Computed values

Crystal & System & Functional & Remark & Result \\
\hline
α-quartz SiO$_{2}$(0001) with a geminal silanol density of 9.7 × 10^14 OH/cm² & etch step (*O)2SiF2 + HF(g) + NH3(g) → (*O)SiF3 + *OH + NH3(g) (HF breaking the Si-O back bond, with NH3 as the proton's relay), 1.44 nm² supercell & RPBE//r2SCAN+rVV10 & not checked against measurements; a better way to the gas may need less & desorption energy of the gaseous product 0.07 eV \\
A-type lanthanum(III) oxide & substitutional Be on the La site (BeLa) & HSE & - & distance from the Be atom to its nearest neighbour, O (charge +3) 1.63 Å; displacement of the Be atom from the lattice site (charge +3) 0.95 Å; distance from the Be atom to its nearest neighbour, O (charge +2) 1.62 Å; displacement of the Be atom from the lattice site (charge +2) 0.97 Å; distance from the Be atom to its nearest neighbour, O (charge +1) 1.60 Å; displacement of the Be atom from the lattice site (charge +1) 1.07 Å \\